transition-state theory on ωB97M-V//r²SCAN+rVV10 run on a-SiO2 with a surface OH coverage of 4.1 per nm², bis(ethylcyclopentadienyl)ruthenium adsorbed on a full inhibitor layer of (diethylamino)trimethylsilane (bound by SiMe3(NEt2) + H* → SiC3H9* + C4H11N; 2.8 per nm²), less one molecule per cell,, A = 1.45 nm² per cell (remark: not checked against measurements; one patch of a glass that a learned potential made; the slab has a lower form; with estimated vibrations) finished: Arrhenius activation energy for molecular desorption (250 °C) = 0.82 eV, lg(k_des/s⁻¹), molecular desorption, T = 150 °C = 8.4, lg(k_des/s⁻¹), molecular desorption, T = 250 °C = 10.3, lg(k_des/s⁻¹), molecular desorption, T = 350 °C = 11.6
r2SCAN run on GaAs in F-43m, no. 216, [111] tensile test at a constant confining pressure of 8 GPa, other stresses relaxed, stress and strain measured from the hydrostatically compressed state finished: volume change at 25% tensile strain = 18.0 %
LAK + Landauer transport run on Si at the Σ11 (113) symmetric tilt boundary about [1-10] in fcc Rh, substitutional at Rh site, 8.35 solute atoms/nm² (remark: the same calculation in r2SCAN missed its lab check on pure metals' clean boundaries; the solute changed the boundary's structure; may not be converged) finished: segregation-induced change in GB specific resistance = 0.333 fΩ m², ASR (area-specific resistance) = 0.519 fΩ m², mean reflection coefficient for electrons = 55.3 %, specific Landauer conductance (per unit area) = 1.065 ×10¹⁵ S/m²
scalar-relativistic LDA run on Fe + Fe system (two neutral atoms in free space), state: lowest found, energy reference: free atoms (remark: not checked against measurements) finished: interaction energy ΔE_int at 1.2 Å = 12.72 eV, interaction energy ΔE_int at 1.3 Å = 5.204 eV, interaction energy ΔE_int at 1.4 Å = 1.201 eV, interaction energy ΔE_int at 1.5 Å = -1.414 eV, interaction energy ΔE_int at 1.6 Å = -2.712 eV, interaction energy ΔE_int at 1.8 Å = -3.500 eV